{"compound": "NbGe2Sb", "space_group": "R3m, no. 160", "method": "PBE+SOC", "density of states within about 0.2 eV of the Fermi energy [states/eV per atom]": 0.547, "⟨vF⟩ [10⁵ m/s]": 3.375}
{"compound": "PdMoGe", "space_group": "P4/nmm, no. 129", "system": "in the IrPdGe lattice", "method": "DFT-LDA", "density of states within about 0.2 eV of the Fermi energy [states/eV per atom]": 0.828}